DFT results

[HSE06] 6R-PbI2 [R-3m] (remark: doubtful: it includes the strain energy of another functional's geometry): formation energy = -0.81 eV/atom; vs experiment: PbI2 (trigonal, P-3m1): formation enthalpy -175.5 kJ/mol, or -0.6063 eV/atom (298 K)
[SCAN] Ni2CuIn [P4/mmm]: formation energy = -0.04 eV/atom
[AM05] CsNa2CuO2 [I4/mmm]: formation energy = -1.12 eV/atom
[PET-OMat-S (machine-learned potential)] CsLi2AsBr6 [R-3]: formation energy = -1.31 eV/atom
[r²SCAN] AlSc2Ga2N5 [R-3m]: formation energy = -1.18 eV/atom
[HSE06] In4GaAsBi4 [Imm2] (remark: doubtful: it includes the strain energy of another functional's geometry): formation energy = -0.09 eV/atom
[rev-vdW-DF2] Cu3InSb2 [I4/mmm]: formation energy = 0.15 eV/atom
[optB88-vdW] Mg3HgO4 [C2/m]: formation energy = -2.29 eV/atom
[HSE06] Mg2CdO3 [C2/c] (remark: doubtful: it includes the strain energy of another functional's geometry): formation energy = -2.13 eV/atom
[r²SCAN] Ba2TaNbO6 [Fm-3m]: formation energy = -3.18 eV/atom
[rev-vdW-DF2] Bi2InTeSe3Cl [Cm] (remark: doubtful: it includes the strain energy of another functional's geometry): formation energy = -0.50 eV/atom
[PBEsol] Ga2Al2N3P [Cmm2]: formation energy = -0.66 eV/atom
[N12] LuAuO2 [R-3m]: formation energy = -2.17 eV/atom
[PBEsol] NbAl5 [R-3c]: formation energy = -0.24 eV/atom
[LDA] Cs2Ga2BiAsO [Cm]: formation energy = -0.83 eV/atom
[PBEsol] RbKCa2As2 [P4mm]: formation energy = -0.84 eV/atom
[HSE06] Ga4PAsSb2 [R3m]: formation energy = -0.30 eV/atom
[MACE-MPA-0 (machine-learned potential)] Rb2MgI4 [I4/mmm]: formation energy = -1.43 eV/atom
[SCAN] NbSiC2 [P63mc]: formation energy = 0.06 eV/atom
[r²SCAN] Au2Ag2SnSb [I4mm]: formation energy = -0.03 eV/atom
[r²SCAN+rVV10] Zr3Co4Ge4 [Immm]: formation energy = -0.61 eV/atom
[rVV10] SnPt3S4Se2Te2 [P1]: formation energy = -0.38 eV/atom
[LDA] SrCaCu2 [Fm-3m]: formation energy = 0.05 eV/atom
[r²SCAN] PdCu2Ga [P4/mmm]: formation energy = -0.29 eV/atom